Sn2O3 (P21/c) by PBEsol -> calculated bandgap energy 1.25 eV
hafnium molybdenum silicide (HfMoSi) (Fmmm) by HSE06 -> calculated bandgap energy 0.00 eV
Co-Cu-Al compound CoCuAl2 (P4/mmm) by PBEsol -> calculated bandgap energy 0.00 eV
LiAgSe (F-43m) by LDA -> calculated bandgap energy 0.00 eV
Ti2RuZn (P4/mmm), +2% uniaxial strain along [001] by HSE06 -> calculated bandgap energy 0.00 eV
Sb4S5Te (C2/m) by r2SCAN+SOC -> calculated bandgap energy 0.00 eV
W-Al compound W2Al (P-3m1) by HISS+SOC -> calculated bandgap energy 0.00 eV
Zn5Mg2STe6 (R3m) by HSE06 -> calculated bandgap energy 1.67 eV
Ba3Lu2O7 (I4/mmm) by SG4 -> calculated bandgap energy 0.00 eV
cadmium magnesium oxide (CdMg2O3) (P3m1) by LDA+U -> calculated bandgap energy 0.95 eV
Sr2LiNS (P4/mmm) by MN12-SX -> calculated bandgap energy 1.08 eV
scheelite-type WCaO4 by DD-PBE0 -> calculated bandgap energy 6.71 eV